Calculations on a Si atom (bonded to H and 2 Cl, and to 3 Ru of the surface) of intact adsorbed SiCl2 on Ru(0001)-(1×1)-H with H in all fcc hollows (adsorbed at a surface density of 0.99 × 10¹⁴ per cm²) with r²SCAN on r²SCAN+rVV10 geometries (remark: a bond of the surface opens) yield a Bader atomic charge q(Si) in the electronic ground state of 2.04 e, a Bader charge on Si in the core-hole state, including the charge of the hole of 1.12 e and a ΔN_Bader of the adsorbate (core-hole state minus ground state, overestimates charge transfer) of 1.18.

Calculations on an N atom (bonded to 2 C and Mo, and to Hf of the surface) of intact adsorbed Mo(NMe2)4 on am-HfO2 with a surface OH concentration of 6.7 per nm² (adsorbed at a surface density of 0.84 × 10¹⁴ per cm²) with PBEsol ΔSCF on r²SCAN+rVV10 geometries (remark: its lab check passed, but had no case like this; one small patch, and a learned potential made the glass; a lower magnetic state wasn't used; at best metastable, as a reacted form is lower) yield a BE(N 1s) relative to E_vac of the surface prior to adsorption (single-line experimental calibration) of 402.36 eV.

With LAK on r²SCAN geometries, we obtain for an O atom (bonded to 3 Ga; 2.67 Å from the defect) at interstitial H (charge -1; as a hydroxyl; nearest metals Ga at 2.4 Å, Ga at 2.5 Å, Ga at 2.8 Å, Ga at 3.0 Å and Ga at 3.2 Å) in amorphous Ga-Zn-O with Ga:Zn = 5:1 (remark: such values missed their lab check; a learned potential made the glass; metals trap two of the electrons; includes a lasting rearrangement of the glass) a C_Q(¹⁷O) of 4.68 MHz.

With r2SCAN meta-GGA, we obtain for Sb(Hf) in HfSiO4 (I4_1/amd, No. 141) (spin-polarized, total moment 1 μB at charge state -2 and 0 μB at charge state -3) (remark: one charge is never the lowest (negative U); a lower electronic state was found; one vibration describes it poorly; such barriers missed their lab check, and real ones can be far lower) a ΔEb for electron capture, q = -2 (classical, from potential energy curves along the configuration coordinate) of 0.70 eV, an electron capture barrier from Marcus theory (initial charge state -2) of 0.30 eV and a Marcus-theory energy barrier to hole capture, initial charge -3 of 1.82 eV.

Calculations on hexafluoroacetylacetone (enol) adsorbed on GaN(0001), with NH2 on three in four of the top Ga atoms and NH3 on the rest (coverage 0.95 per nm², reacted: split into C5HO2F6 (unbound) and H (on N), 1 O-H bond opened) with ωB97M-V//r²SCAN+rVV10 (remark: not checked against measurements; the slab has an unscreened polarization field; other products may be lower) yield a reactive chemisorption energy, gas-phase reference (negative = exothermic) of -1.30 eV.

With HSE06 on r²SCAN geometries, we obtain for an In atom (with a share of the trapped electrons; neighbours O at 2.17, 2.21 and 2.23 Å; nearest metal Zn at 2.85 Å; 1.56 Å from the defect) at an O vacancy holding one H (charge -1; as H on metal; the missing O was bonded to 1 In and 3 Zn; nearest metals In at 1.6 Å, Zn at 2.0 Å, Zn at 2.0 Å, Zn at 2.2 Å and Zn at 3.1 Å) in a-In–Ga–Zn–O with cation ratio In:Ga:Zn = 2:1:3 (remark: such values missed their lab check, which had only other elements; a learned potential made the glass; it may ionize in a larger cell; metals trap two of the electrons, and in HSE06 such forms are almost never as stable as charge +1) a nuclear quadrupole interaction constant C_Q(¹¹⁵In) of -246 MHz and a η (EFG) of 0.64.

With B2GP-PLYP-D3(BJ)//ωB97X-D3(BJ), we obtain for the gas-phase dissociative electron attachment e⁻ + TeCl(OtBu) → TeCl⁻ + OtBu (remark: not checked against measurements) a reaction threshold energy from thermochemistry at 0 K of 0.12 eV.

Calculations on one Zr adatom on free-standing monolayer 1H-MoS2 with a 21.8° pentagon/heptagon tilt grain boundary (Mo-Mo bonded) with HSE06+rVV10 on r²SCAN+rVV10 geometries (remark: the same calculation in r2SCAN+rVV10 missed its lab check) yield an E_ads at the most favorable site, referenced to the isolated atom, positive for binding of 7.42 eV, a ΔETS for atom permeation, referenced to the gas-phase atom of -5.65 eV, a lowest-energy-site energy with respect to an adatom on the pristine monolayer of -4.29 eV and a transition-state energy for passing through the sheet, relative to an adatom on the pristine sheet of -2.52 eV.

With B3LYP-D4/C-PCM, we obtain for the aqueous oxidation of the Si-H bond of Si(OSiH3)(SiH3)2-H (a cluster model of silicon's native oxide) by peracetic acid with HF (3 extra waters included explicitly, relative to the preassociated etchant at 1 M, multistep oxidation path) (remark: this method missed its lab check) a free energy rise between the two structures that determine the ωB97M-V barrier (25 °C) of 97.7 kJ/mol.

Calculations on the O atom (of those within 4 Å) whose 1s level changes most at interstitial H (charge -1) in a-In–Ga–Zn–O with cation ratio In:Ga:Zn = 2:3:1 with LAK ΔSCF on r²SCAN geometries (remark: not checked against measurements; a learned potential made the glass; without the cell's charged background, about 0.2 eV higher per unit of positive charge; some sites aren't minima in HSE06; some sites include a lasting rearrangement of the glass; most sites probably have a lower form) yield a mean O 1s core-level binding-energy shift over the 3 sites bonded to 1 In, 1 Ga and 1 Zn (relative to the O mean in the defect-free film) of -0.63 eV.

Calculations on gaseous YH(NMe2)2 (name: bis(dimethylamido)hydridoyttrium) with binary-encounter-Bethe (BEB) theory on Hartree-Fock orbitals with an ωB97M-V threshold (remark: not checked against measurements) yield an electron-impact ionization rate constant (Maxwellian EEDF, Te = 2 eV) of 9.8e-16 m³/s, an electron-impact ionization rate constant (Maxwellian EEDF, Te = 3 eV) of 6.1e-15 m³/s, an electron-impact ionization rate constant (Maxwellian EEDF, Te = 5 eV) of 3.3e-14 m³/s and an electron-impact ionization rate constant (Maxwellian EEDF, Te = 10 eV) of 1.5e-13 m³/s.

Calculations on the formation of [Mo(C2H6O7P2)(H2O)4]⁺ from [Mo(H2O)6]³⁺ and C2H6O7P2²⁻ in aqueous solution with release of 2 H2O (ligand, in any protonation state: 1-hydroxyethane-1,1-diphosphonate) with r²SCAN-D4/SMD//B3LYP-D4 with no outer waters (remark: the same calculation in ωB97M-V/SMD missed its lab check; the method's mean absolute error on like measurements is 10.1 log units) yield a log10 of the association constant at 25 °C of 23.6.

Calculations on the reaction N-ZrCl(NH2)2* + NH3 → N-Zr(NH2)3* + HCl (co-reactant's ligand exchange; following N-H* + ZrCl4 → N-ZrCl3* + HCl and then N-ZrCl3* + NH3 → N-ZrCl2(NH2)* + HCl and then N-ZrCl2(NH2)* + NH3 → N-ZrCl(NH2)2* + HCl; the grafted Zr is bonded to one N and three NH2 of the surface) on NH2/NH-terminated β-Si3N4(0001) (6.0 and 6.0 nm⁻², respectively) (1.50 nm² surface cell) with HSE06-D3(BJ)//r²SCAN+rVV10 (remark: not checked against measurements) yield a reactant adsorption energy (negative if bound) of -0.49 eV, an overall reaction energy ΔE (isolated reactants → isolated products) of 1.74 eV, a reaction energy at the best site found, after byproduct desorption and relative to the separated reactants of 1.68 eV, an energy of reaction with all products still adsorbed, relative to the isolated reactants of -0.21 eV and a gaseous product desorption energy of 1.94 eV.

With optB86b-vdW on r²SCAN geometries, we obtain for vacancy-mediated migration of copper in Mo3Al (Pm-3n, No. 223) (replacing molybdenum, with a molybdenum-site vacancy as its partner) (remark: not checked against measurements; an upper bound; activation energies built on it missed their lab check) an activation energy for migration in the [010] direction of 3.05 eV, an Em (3D), upper bound of 3.19 eV and a highest transition-state energy among the impurity hops, referenced to the ground-state impurity–vacancy complex of 1.70 eV.

With HSE06 hybrid DFT, we obtain for the B(Al)–Y(Al) complex in wurtzite AlN (P6_3mc, No. 186) (charge -1, spin 1/2, about Cs symmetry, nucleus: N with 1 B at 1.59 Å and 3 Al at 1.91 to 1.92 Å, 1.59 Å from the atom with the most spin, mean of 2 alike) a ¹⁴N isotropic hyperfine coupling constant of 14.0 MHz, a nitrogen-14 anisotropic hyperfine parameter (A∥ − a)/2 of 1.91 MHz, a CQ(¹⁴N) of 1.44 MHz, a quadrupole asymmetry parameter of 0.11, a Voronoi spin population of the atom of 0.045 electrons and a local s-channel spin population (PAW-sphere projection) of 0.004 electrons.

With TASK, we obtain for an undercoordinated Si site (one dangling bond, three bonds to C) occupied by As instead of Si near the interface of SiO2 on {0001}-oriented 4H-SiC (0.8 Å from the SiO2/4H-SiC(0001) Si-face interface (interface 1), on the 4H-SiC side) (remark: one site in one model; the same calculation in HSE06 missed its lab check) a defect level (+1/0) above EV of 4H-SiC of 0.04 eV.

With LAK on r²SCAN geometries, we obtain for a Ga atom (bonded to 5 O at 1.84 to 2.03 Å) in a-In–Ga–Zn–O with cation ratio In:Ga:Zn = 4:1:1 (no defects, quench #6) (remark: such values missed their lab check; a learned potential made the glass) a ⁷¹Ga quadrupole coupling constant (C_Q) of -21.1 MHz.

Calculations on a single N atom on free-standing graphene with a 5-7-7-5 (Stone-Wales) defect with r²SCAN+rVV10 (remark: bonds of the sheet break open; a trap on the path costs more to leave; only between two bound sites, not for getting free; leaving the opening costs more) yield a zero-point correction to the barrier for crossing the sheet from where the species lands of -0.03 eV.

With PBEsol ΔSCF on r²SCAN+rVV10 geometries, we obtain for a Cl atom (in Cl2Si; bonded to Si; one of 2 alike) of reacted SiCl4 (split into Cl2Si (on O) and 2 × Cl (on Ga)) on bare β-Ga2O3(010) (coverage 0.73 per nm²) (remark: not checked against measurements; the surface is metastable, as it has a lower form; other products may be lower) a ΔBE(Cl 2p3/2) vs. Cl bonded to Si in SiCl4(g) of -1.11 eV.

Calculations on an O atom (bonded to C and Si) of intact adsorbed Si(OEt)4 on distorted cubic TaN(100) without adsorbates (adsorbed at a surface density of 0.65 × 10¹⁴ per cm²) with RPBE ΔSCF on r²SCAN+rVV10 geometries (remark: its lab check passed, but had no case like this; the thin slab distorts; the surface is metastable, as it has a lower form; the slab is probably too thin, so it may be 0.4 eV off; the hole is probably overscreened in this small cell) yield an O 1s core-level binding energy relative to EF (calibrated against one experimental peak) of 533.38 eV.

With r²SCAN molecular dynamics, we obtain for the recoil ejection of SiCl from the surface of HCl-modified H:Si0.5Ge0.5(100)-(2×1) (0.8 added HCl/nm², originally one H per dimer atom) (single-trajectory result for a 8.763 eV outward normal recoil of the whole SiCl group, 1 Si-Si and 2 Si-Ge bonds to the surface, Si 1.93 Å below the highest atom, 1.22 nm² cell at 0 K) a largest displacement of any substrate atom when the SiCl fragment breaks free of the surface of 1.48 Å.

Calculations on dissociation of adsorbed Ni(C2H5)Cl into Ni(C2H4)Cl* and H* on Al-terminated Ni2Al3(10-11) with optB88-vdW//rev-vdW-DF2 (remark: this method puts whole depositions too far uphill; a bond is so stretched that an adsorbate may be little more than its pieces) yield an energy change of the surface reaction, each species adsorbed on its own of -0.17 eV.

Calculations on an O atom (neighbours In at 2.15 Å (which has 5 O), In at 2.16 Å (5 O), In at 2.27 Å (4 O), In at 2.33 Å (6 O); 2.94 Å from the defect) at an O vacancy (charge 0; the missing O was bonded to 3 In; nearest metals In at 1.9 Å, In at 2.0 Å, In at 2.3 Å, In at 2.5 Å and In at 3.4 Å) in amorphous In2O3 with HSE06 on r²SCAN geometries (remark: such values missed their lab check; a learned potential made the glass; it may ionize in a larger cell; includes a lasting rearrangement of the glass) yield a C_Q(¹⁷O) of -2.07 MHz and a η (EFG) of 0.15.

Calculations on an O atom (in C2H7O3Ti; bonded to C and Ti) of the adsorbed product of the step O-Ti(OMe)3* + H2O → O-Ti(OH)(OMe)2* + MeOH (earlier: Ti(OMe)4 monomer binds at O-H and loses OMe as MeOH) on hydroxylated anatase TiO2(001) slab with 4.7 terminally bound OH per nm² of surface (adsorbed at a surface density of 0.78 × 10¹⁴ per cm²) with PBEsol ΔSCF on r²SCAN+rVV10 geometries (remark: its lab check passed, but had no case like this; the real surface's full reconstruction is left out; the product may have lower forms) yield a BE(O 1s) relative to E_vac of the surface prior to adsorption (single-line experimental calibration) of 536.89 eV and an O 1s chemical shift referenced to the substrate's own O 1s line of 1.20 eV.

With r2SCAN meta-GGA, we obtain for B(Se) in ordered Mg0.25Zn0.75Se (P-43m, No. 215) (alloy with an ordered atomic arrangement) (remark: this charge state isn't settled) a nearest-neighbour B–Zn distance, charge state -1 of 2.05 Å, an off-center distance of the B dopant, charge state -1 of 0.28 Å, a nearest-neighbour B–Zn distance, charge state -2 of 2.02 Å and an off-center distance of the B dopant, charge state -2 of 0.13 Å.

Calculations on Cr(As) in alpha-As2Se3 (4e site, 3-fold Se coordination, ⟨d⟩ = 2.42 Å) with DD-RSH-CAM (remark: this method missed its lab check on levels) yield a full width at half maximum of the emission band at 300 K for electron capture at charge 0 of 0.32 eV.

With r2SCAN meta-GGA, we obtain for Cl at a vacancy trap site in Ag (Fm-3m, No. 225) (Cl in 12-fold Ag coordination) a ħω_min of the three Cl normal modes (frozen host) of 14 meV, a second-lowest of the three local vibrational mode energies of Cl (host atoms fixed) of 14 meV and a vibrational quantum hν of Cl in a rigid host (stiffest of three modes) of 14 meV.

With r²SCAN with HSE06 band edges, we obtain for Mo(Ti) in rhombohedral BaTiO3 (using elemental reference phases for the atomic chemical potentials) (remark: not checked against measurements) a formation energy with the Fermi level at midgap of 2.32 eV and an energetically most favorable charge state, Fermi level halfway between VBM and CBM of 2 e.

With rev-vdW-DF2, we obtain for interstitial F beneath the Si-terminated C49-TiSi2(021) surface (axes a < c < b, the most weakly bound atom of an adsorbed layer of 4.9 F atoms/nm² (4 per cell), with the others left on the surface, most stable site 2.37 to 4.73 Å deep) (remark: the real surface would probably be partly covered by its own adatoms) a largest atomic displacement in the host lattice caused by all the cell's fluorine atoms together of 0.78 Å and a total strain energy of the substrate in the simulation cell, arising from all its F atoms of 2.72 eV.

With r²SCAN+rVV10, we obtain for NH2 on unpassivated IrO2(110) (intact molecule, surface coverage 0.83 nm^-2) (remark: the thin slab distorts) a deformation energy of the surface of 0.20 eV, an adsorbate deformation energy of 0.08 eV, an interaction energy between the deformed adsorbate and the deformed surface of -3.54 eV, a nonlocal correlation contribution to the adsorption energy (dispersion) of -0.17 eV, a ZPE change on adsorption of 0.17 eV and a largest harmonic wavenumber of the adsorbed species of 3607 cm⁻¹.

Calculations on an O atom (neighbours In at 2.07 Å (which has 6 O), In at 2.07 Å (6 O), In at 2.15 Å (6 O)) in amorphous In-Zn-O with In:Zn = 5:1 (quenched, defect-free, sample ID 2, 1 eV broadening applied, energy calibrant: measured ZnO peak) with r²SCAN with half a core hole (remark: such values missed their lab check; a learned potential made the glass) yield an O K-edge onset energy (σ = 0.25 Mb) of 531.35 eV, an O K-edge XAS centroid (528–548 eV) of 538.09 eV, an energy of the 1st of 4 peaks in the oxygen K-edge X-ray absorption spectrum of 534.0 eV, a photon energy of O K-edge absorption peak 2 of 4 of 537.5 eV, a hν at O K-edge XAS peak 3 of 4 of 543.0 eV and an O K-edge XAS peak position (4th of 4 peaks) of 545.8 eV.

Calculations on gaseous SnMe3I (name: iodotrimethyltin) with G0W0@ωB97X-D3(BJ)//ωB97X-D3(BJ) (remark: not checked against measurements) yield an electron binding energy of occupied level 2, numbered downward from the highest with degenerate levels taken together of 10.5 eV, an electron binding energy of occupied level 3, numbered downward from the highest with degenerate levels taken together of 10.8 eV, an electron binding energy of occupied level 4, numbered downward from the highest with degenerate levels taken together of 14.2 eV, an electron binding energy of occupied level 5, numbered downward from the highest with degenerate levels taken together of 14.5 eV, an electron binding energy of occupied level 6, numbered downward from the highest with degenerate levels taken together of 15.3 eV and an electron binding energy of occupied level 7, numbered downward from the highest with degenerate levels taken together of 20.5 eV.